Q: What does the study of adsorption in HSE06 (starting from r²SCAN's structures) give for the (211) face of La2PdCu3 (space group Pmma)?
A: The hydrogen adsorption energy calculated with the HSE06 hybrid functional is -0.648 eV, the energy of adsorption of CO from the Heyd–Scuseria–Ernzerhof (HSE06) functional is -1.02 eV and the HSE06 adsorption energy of H relative to that of CO is 0.37 eV.

Q: What does DFT-r2SCAN give for the (111) face of Gd3Hg5 (space group Cmcm) (remark: on (111), N next to Gd, H to Gd and Hg)?
A: The ΔE‡_diss(NH3*, r²SCAN) is 1.05 eV and the r²SCAN transition state energy for dissociative chemisorption of NH3 is -0.042 eV.

Task: estimate the optB86b-vdW result for La4Sn2Br3 (space group P-3m1).
Answer: mean atomic volume 34 Å³ per atom

Q: What does DFT-r2SCAN give for Na2Sn3O7 (space group Pnma)?
A: The mean atomic volume is 13 Å³ per atom.

Task: estimate the DFT-r2SCAN result for a V_Si^{0} center in Sr3Si2As4 (space group C2/c).
Answer: change in net magnetic moment per vacancy 0.00 Bohr magnetons

Q: What does DFT-r2SCAN give for Y7TaSi8O28 (space group P1) (remark: the magnetic order is undecided)?
A: The maximum local magnetic moment is 0.86 Bohr magnetons, the magnetization is 0.04 T and the FM stabilisation energy against the most favourable competing order is 0.0 meV per magnetic atom.

Task: estimate the G0W0@r²SCAN (with r²SCAN's spin-orbit coupling added) result for Ba2ZnSe3 (space group Pnma).
Answer: computed E_g^dir (G0W0+SOC) 3.10 eV and computed energy of the minimum direct gap above E_g in G₀W₀ with SO coupling 0.00 eV

Q: What does DFT-r2SCAN give for SrGe(BO3)2 (space group R-3)?
A: The net spin moment is 0.0 μB per atom.

Task: estimate the DFT-HSE06 result for Sr7CaTi12O32 (space group Cm).
Answer: net spin moment 0.0 μB per atom

Task: estimate the r²SCAN+rVV10 result for Pb4Bi2Te7 (space group R-3m).
Answer: mean atomic volume 35 Å³ per atom

Task: estimate the DFT-HSE06 result for Ca2ZrO4 (space group Pbam).
Answer: mean atomic volume 13 Å³ per atom

Q: What does a fit to the RPA's screening (on r²SCAN's bands) give for HgZnSe2 (space group I-42d)?
A: The inverse screening length is 1.18 Å⁻¹.

Task: estimate the r²SCAN+rVV10 result for the (100) surface of HgZnSn2Sb4 (space group I-4).
Answer: surface energy per unit area 0.5 J m-2

Q: What does DFT-r2SCAN give for Zn2GaAsN4 (space group Pmn2_1)?
A: The net spin moment is 0.0 μB per atom.

Task: estimate the r²SCAN+rVV10 result for Sr2Eu2In2N (space group I41/amd).
Answer: crystal density 6.15 g/cm^3, energy relative to the most stable decomposition products 22 meV/atom, E_coh 3.41 eV atom⁻¹ and total DOS at the Fermi energy 0.89 per eV per atom

Task: estimate the DFT-r2SCAN result for MnNi6Zn (space group P4/mmm).
Answer: shear modulus of elasticity 90 GPa and modulus of elasticity in tension 233 GPa

Task: estimate the r²SCAN+rVV10 result for Ag8Hg4Sn3TcSe16 (space group Cm).
Answer: crystal density 6.46 g/cm^3, energy relative to the most stable decomposition products 74 meV/atom and E_coh 2.99 eV atom⁻¹

Task: estimate the DFT-HSE06 result for Zr3Sb4O12 (space group Ccc2).
Answer: net spin moment 0.0 μB per atom

Q: What does r²SCAN+rVV10 give for the (111) face of La2ZnBi4 (space group P-4m2)?
A: The surface energy per unit area is 0.8 J m-2.

Task: estimate the RPBE result for the (0001) surface of Ni5GeSi (space group P63cm) (slab: large).
Answer: H adsorption energy (RPBE) -0.51 eV, S adsorption energy (RPBE) -2.069 eV and RPBE adsorption energy difference E_ads(H) − E_ads(S) 1.56 eV

Task: estimate the DFT-r2SCAN result for an O_i center in MgAl6O10 (space group Cm).
Answer: single-atom oxygen binding energy in the host -1.99 eV, volume occupied by a single inserted O atom 6.8 Å³ and net cell magnetic moment change ΔM for one added O atom 0.00 Bohr magnetons

Task: estimate the DFT-r2SCAN result for the (11-23) face of CaCu3Se3 (space group R-3).
Answer: WF 4.9 eV

Task: estimate the DFT-r2SCAN result for the (001) face of CuRhTe4 (space group P2_1/c).
Answer: surface energy per unit area 0.4 J m-2

Q: What does DFT-r2SCAN give for CaNi2O4 (space group Cmcm)?
A: The shear modulus of elasticity is 82 GPa and the modulus of elasticity in tension is 215 GPa.